We ran PBEsol on LiSrAs (P4/nmm) and found that its ΔEf is -1.0 eV per atom. When AgCuHgSnS4 (I-4) is calculated with HSE06, the calculated Eg^dir is 0.835 eV. When ordered Mg2In0.5Ga0.5SbN4 (Pm) is calculated with r²SCAN+D3(BJ), the direction-averaged optical dielectric constant is 5.319 and the static refractive index n(0) averaged over directions is 2.306. When ordered LaZnAs0.25P0.75 (Imm2) is calculated with PBEsol, the mean density of states in a window of roughly ±0.4 eV centred on EF is 0.376 states/eV per atom, the Voigt–Reuss–Hill shear modulus is 56.32 GPa, the E_VRH is 139.3 GPa, the maximum zone-centre phonon frequency ω_max of the modelled cell is 347.6 cm⁻¹, the alloy formation enthalpy from the P63/mmc parent compounds LaZnAs and LaZnP is 3.536 meV/atom and the Voigt-Reuss-Hill Poisson ratio ν_VRH is 0.237. When CaMgPH (R-3m) ((11-20) plane strained biaxially by +2%) is calculated with HSE06, the calculated Eg^dir is 3.022 eV, the strain energy is 4.763 meV/atom and the average in-plane stress (σxx + σyy)/2 (tensile > 0) is 1.993 GPa. We ran PET-OMAD-S (machine-learned potential) on In4GaNAs4 (I-4) (remark: without LO-TO splitting) and found that its highest-frequency Γ mode without LO–TO splitting is 470 cm⁻¹. We ran HSE06 on NaBTiO4 (I-4) and found that its ΔEf is -2.7 eV per atom. We ran HISS on Ag4SrP2 (R-3m) (remark: without LO-TO splitting) and found that its highest-frequency Γ mode without LO–TO splitting is 242 cm⁻¹.